Calculated properties

Q: What does AM05 give for TiMnCo4Sn2 in P4/nmm?
A: The net moment is 0.87 μB per atom.

Task: estimate the r2SCAN meta-GGA result for IrCo5Ni4 in P3m1 (at 5 GPa).
Answer: net moment 1.25 μB per atom

Task: estimate the HSE06 hybrid DFT result for RuI3 (ruthenium(III) iodide) in C2/m.
Answer: net moment 0.25 μB per atom

Task: estimate the BLYP result for Ti2FeIr2CuGa2 in P-4m2 (ordered, space group P-4m2, 100% unlike pairs).
Answer: net moment 0.01 μB per atom

Q: What does HSE06 hybrid DFT give for HfPdFeGa in I-4m2?
A: The net moment is 0.00 μB per atom.

Q: What does TASK give for VSe (vanadium monoselenide) in P63/mmc (+2% equibiaxial strain in (0001)) (remark: not the ground state)?
A: The net moment is 1.50 μB per atom.

Task: estimate the r2SCAN meta-GGA result for LuFeSi in I4/mmm (remark: doubtful: it relaxed to a cell whose proportions differ from the given one's by over 8%).
Answer: net moment 0.68 μB per atom

Task: estimate the LDA (VWN) result for TiCo in Pm-3m (+1% equibiaxial strain in (110)).
Answer: net moment 0.00 μB per atom

Task: estimate the r2SCAN meta-GGA result for HfFeNi6 in P4/mmm (+2% uniaxial strain along [001]).
Answer: net moment 0.66 μB per atom

Q: What does GGA-PBEsol give for NaFeH3 in P63/mmc (udud magnetic order)?
A: The net moment is 0.00 μB per atom.

Task: estimate the DFT-LDA result for Mn2S3 (manganese(III) sulfide) in R-3c (at 3 GPa).
Answer: net moment 0.00 μB per atom

Task: estimate the GGA-PBEsol result for SmLa2O4Cl in P4/mmm.
Answer: net moment 0.62 μB per atom

Task: estimate the GGA-PBEsol result for NaNiTl2F6 in I4/mmm (on the lattice of NaPdTl2F6).
Answer: net moment 0.10 μB per atom

Q: What does r2SCAN+rVV10 give for MnCo3Pt2Ni2 in P-4m2 (at 8 GPa)?
A: The net moment is 1.43 μB per atom.

Task: estimate the r2SCAN meta-GGA result for Pb4MnSe2Te3 in I4mm (+1.2% equibiaxial strain in (001)) (remark: not the ground state).
Answer: net moment 0.50 μB per atom

Q: What does HSE06 hybrid DFT give for YbFe2O4 in R-3m (remark: 4f moments left out)?
A: The net moment is 1.43 μB per atom.